{"compound": "La3Pt3P2", "space_group": "Cmcm", "system": "(010) facet, 11.0 Å thick", "method": "DFT-HSE06", "remark": "doubtful: it includes the strain energy of another functional's geometry", "surface energy [J/m2]": 0.96}
{"compound": "CrP2", "space_group": "C2/m", "system": "(100) facet, 14.1 Å thick", "method": "PBEsol+DMFT", "largest lasting moment of a d shell in the paramagnet [μB]": 0.370, "largest instantaneous moment of a d shell [μB]": 1.955, "mass enhancement of the quasiparticles": 1.229}
{"compound": "VSn2", "space_group": "P6222", "system": "(0001) facet, 7.3 Å thick", "method": "DFT-PBEsol", "work function [eV]": 4.29}
{"compound": "Sr4Se3", "space_group": "C2/m", "method": "DFT-r2SCAN", "lattice constant a [Å]": 7.633, "lattice constant b [Å]": 4.412, "lattice constant c [Å]": 14.71, "density [g/cm³]": 3.997, "mean distance to the nearest neighbour [Å]": 3.126, "mean distance from Se to its 6 nearest neighbours [Å]": 3.130}